First-principles data

crystal & symmetry & case & theory & remark & mean electron effective mass [m_e] \\
\hline
BN & P$\bar{6}$m2 & +1.5% biaxial strain in the (0001) plane & r2SCAN+rVV10 & - & 0.83 \\
PtZrS$_{2}$Se$_{2}$ & - & two-dimensional structure, +1.6% biaxial strain in its plane & DFT-PBEsol & doubtful: the k-points may have missed a band edge, or a crossing of bands & 0.44 \\
AlB$_{3}$N$_{4}$ & Amm2 & at 1.5 GPa & DFT (LDA) & - & 0.77 \\
monoclinic Al1 Ga1 In4 S3 Se3 & Cm & biaxially strained by +2% in the (001) plane, cell otherwise fixed & PBE+D3(BJ) & - & 0.24 \\
ordered Mg$_{0.375}$Zn$_{0.625}$O & P3m1 & - & DFT-PBE & - & 0.23 \\
La2TiO5 & Pnma & +2% biaxial strain in the (001) plane & DFT-PBEsol & - & 2.21 \\
In3AlP4 & P-43m & -2.4% biaxial strain in the (001) plane & WC & - & 0.13 \\
SnZrO3 & Pm-3m & on the lattice of PbZrO3 & DFT-PBE & - & 0.25 \\
ordered Hf$_{0.25}$Zr$_{0.5}$Ti$_{0.25}$O$_{2}$ & Pm & +1% uniaxial strain along [001] & DFT (LDA) & - & 1.08 \\
monoclinic HfO$_{2}$ & P2$_{1}$/c & +2.4% uniaxial strain along [010] & PW91 & - & 1.21 \\
MoWO6 & P4mm & - & DFT-r2SCAN & doubtful & 0.26 \\
Al$_{3}$BiLa$_{2}$O$_{9}$ & P$\bar{3}$m1 & - & r2SCAN+rVV10 & doubtful & 0.45 \\